Computed values

amorphous SiO2 with a surface OH concentration of 4.1 × 10¹⁴ cm⁻², etch step (*O)2SiF2 + H2S(g) → (*O)SiF2(SH) + *OH (H2S breaking the Si-O back bond; once the site has reacted with 1 HF), fourfold-coordinated Si, initially 1.57/1.58 Å from its F neighbors and 1.60/1.61 Å from its O neighbors, 1.61 Å bond dissociates, 1.45 nm² simulation cell / r²SCAN+rVV10 (remark: one patch of a glass that a learned potential made; one site of one small amorphous model; the surface is metastable, as it has a lower form) / length of the new silicon–sulfur bond in the reaction product 2.11 angstrom / length of the new oxygen–hydrogen bond in the reaction product 0.97 angstrom